Formula & Functional & Remark & Result \\
\hline
the gas-phase reaction NiCl2(CO) → NiCl2 + CO & ωB97M(2)//PBE0-D3(BJ) & this method missed its lab check; a ground state's spin is unsure & bond dissociation enthalpy, ΔH_298 62.1 kJ mol⁻¹ \\
the gas-phase reaction CoCp(C2H4)(CO) → CoCp(C2H4) + CO & ωB97M-V//PBE0-D3(BJ) & this method missed its lab check; unsure, as CCSD(T) disagrees & bond dissociation enthalpy, ΔH_298 86.5 kJ mol⁻¹; G(products) − G(reactants) at 298 K and 1 bar 34 kJ mol⁻¹; G(products) − G(reactants) at 500 K and 1 bar -1 kJ mol⁻¹; G(products) − G(reactants) at 700 K and 1 bar -36 kJ mol⁻¹ \\
the gas-phase reaction GeH3Br → GeH3 + Br & r2SCAN-D4//PBE0-D3(BJ) & - & bond dissociation enthalpy, ΔH_298 337.5 kJ mol⁻¹ \\
gas-phase reaction GeCpCl3 → GeCl3 + Cp & r2SCAN-D4//PBE0-D3(BJ) & not checked against measurements & bond dissociation enthalpy, ΔH_298 227.7 kJ mol⁻¹ \\
the gas-phase reaction GaCl2(OiPr) → GaCl(OiPr) + Cl & CCSD(T)//PBE0-D3(BJ) & not checked against measurements & bond dissociation enthalpy, ΔH_298 412.9 kJ mol⁻¹ \\
gas-phase reaction Pt(CO)3 → Pt(CO)2 + CO & r2SCAN-D4//PBE0-D3(BJ) & not checked against measurements & bond dissociation enthalpy, ΔH_298 110.9 kJ mol⁻¹ \\
gas-phase reaction AlMe2(OiPr) → AlMe2 + OiPr & CCSD(T)//PBE0-D3(BJ) & not checked against measurements & bond dissociation enthalpy, ΔH_298 501.3 kJ mol⁻¹ \\
gas-phase reaction AlH2(OiPr) → AlH2 + OiPr & CCSD(T)//PBE0-D3(BJ) & not checked against measurements & bond dissociation enthalpy, ΔH_298 495.3 kJ mol⁻¹ \\
gas-phase reaction GaH3 → GaH2 + H & CCSD(T)//PBE0-D3(BJ) & not checked against measurements & bond dissociation enthalpy, ΔH_298 341.3 kJ mol⁻¹ \\
gas-phase reaction GaBr3(PH3) → GaBr3 + PH3 & CCSD(T)//PBE0-D3(BJ) & - & bond dissociation enthalpy, ΔH_298 60.9 kJ mol⁻¹ \\
gas-phase reaction ZnH(tBu) → ZnH + tBu & ωB97M-V//PBE0-D3(BJ) & this method missed its lab check & bond dissociation enthalpy, ΔH_298 248.0 kJ mol⁻¹; G(products) − G(reactants) at 298 K and 1 bar 196 kJ mol⁻¹; G(products) − G(reactants) at 500 K and 1 bar 161 kJ mol⁻¹; G(products) − G(reactants) at 700 K and 1 bar 127 kJ mol⁻¹ \\
gas-phase reaction ZnEt2(C2H4) → ZnEt2 + C2H4 & r2SCAN-D4//PBE0-D3(BJ) & not checked against measurements; a ligand is only loosely held & bond dissociation enthalpy, ΔH_298 13.1 kJ mol⁻¹ \\